Simulation summary

formula; symmetry; system; functional; remark; substitution energy [eV]
KAuCdSe2; P-1; substitutional Sr impurity at the K site, 1 of 6 replaced; PET-OMat-S (machine-learned potential); -; -0.79
In2Ga4PAs5; Cm; substitutional Al impurity at the In site (next to 2 As and 2 P), 1 of 6 replaced; DFT-r2SCAN; -; -0.56
MgAgAs-type TiPtGe; -; substitutional Pb impurity at the Ge site, 1 of 8 replaced; SCAN+rVV10; doubtful: it includes the strain energy of another functional's geometry; 1.55
Ti2MoSb; P4/mmm; Ag substituting for Ti, 1 in 16; AM05; doubtful: it includes the strain energy of another functional's geometry; 1.85
calcium orthostannate (Ca2SnO4); Pbam; substitutional As impurity at the Sn site, 1 of 4 replaced; DFT-r2SCAN; -; 3.15
ZrGe2N4; R3m; substitutional Fe impurity at the Ge site (3-fold site), 1 of 8 replaced; DFT-r2SCAN; -; 1.19
Pd3AuBi6Sb2; R-3; substitutional Hg impurity at the Au site, 1 of 4 replaced; r2SCAN+SOC; -; 0.46
Hf6NiSi2; P-62m; substitutional Al impurity at the Si site, 1 of 6 replaced; r2SCAN+SOC; doubtful: it includes the strain energy of another functional's geometry; 1.00
Ba4SrAu; P21/m; Pd substituting for Au, 1 in 4; PET-OMat-S (machine-learned potential); -; 0.34
LaAuGe; P-6m2; substitutional As impurity at the Ge site, 1 of 12 replaced; PET-OMat-S (machine-learned potential); -; -0.58
Zr3Co8In; P3m1; substitutional Pd impurity at the Co site (site 2 of 4), 1 of 24 replaced; MACE-MPA-0 (machine-learned potential); -; -0.23
BeSnPAs; I212121; substitutional Nb impurity at the Sn site, 1 of 8 replaced; r2SCAN+D3(BJ)-ATM; -; 0.97
SnGe8Si3; P1; Ga substituting for Ge (site 6 of 8), 1 in 16; DFT-HSE06; doubtful: it includes the strain energy of another functional's geometry; 0.45
Pt5Cu4; P1; substitutional Au impurity at the Cu site (site 1 of 4), 1 of 16 replaced; DFT-PBEsol; -; 0.34
In4PAs2Sb; I-4; substitutional C impurity at the As site (site 2 of 2), 1 of 8 replaced; DFT-r2SCAN; -; 3.61
CuSiO3; Pmma; P substituting for O (2-fold site), 1 in 18; optPBE-vdW; "not the ground state; doubtful: it includes the strain energy of another functional's geometry"; 5.71